r²SCAN run on Ca3Mg6SnGeSi3 (space group P63, hexagonal) finished: E_form = -0.41 eV/atom
r²SCAN run on Zr3Ru5SiSb2 (space group P3m1, trigonal) finished: E_form = -0.73 eV/atom
vdW-DF-cx run on Cu2PaTe3 (space group Cmcm, orthorhombic) finished: E_form = -0.37 eV/atom
r²SCAN run on Ir2Si (space group Fm-3m, cubic) finished: E_form = -0.54 eV/atom
r2SCAN+U+rVV10 run on K5MnZrNbO5F6 (space group P4) finished: E_form = -3.07 eV/atom
r²SCAN run on VMo3N (space group P4/nmm, tetragonal) finished: E_form = -0.41 eV/atom
r2SCAN+rVV10 run on CdHfN2 (space group I-42d, tetragonal) finished: E_form = -0.97 eV/atom
GGA-PBEsol run on YCd2ZnP3 (space group P63/mmc) finished: E_form = -0.55 eV/atom
r²SCAN run on Ti3Ir2PtBe6 (space group Immm) finished: E_form = -0.63 eV/atom
r²SCAN run on Zr2SiN4 (space group Fd-3m, cubic) finished: E_form = -1.32 eV/atom
r²SCAN run on CaTh4P5 (space group I4/m, tetragonal) finished: E_form = -1.70 eV/atom
r²SCAN run on CsGe2I6 (space group Fm-3m, cubic) finished: E_form = -0.52 eV/atom